- gas-phase reaction Li(acac) → Li + acac, acac: acetylacetonato: PBE0-D3(BJ) R(Li-O_LG) in the reactant, LG = leaving group 1.772 angstrom, total Wiberg-Mayer bond order to the dissociating ligand 0.26, net Bader charge on the leaving group in the reactant -0.91 e, vertical electronic dissociation energy (unrelaxed fragments) 526 kJ mol⁻¹